Calculated properties

compound & case & theory & remark & integrated IR absorption intensity per cell, polarised along the surface normal [km/mol] \\
\hline
(2×1)-reconstructed Si(100) surface with each dimer atom capped by a single H & band of the antisymmetric C-H stretch of CH3 bonded to O (the higher in wavenumber of 2 such; 2 modes per cell) at the reacting site after the step Si-H* + Si(nPr)(OMe)3 → Si-Si(nPr)(OMe)2* + MeOH, slab model with a cell area of 1.2 nm² & r2SCAN+rVV10 & not checked against measurements; this method's intensities are noisy on Si and Ge, and weak ones by twofold or more; the product may have lower forms & 2.5 \\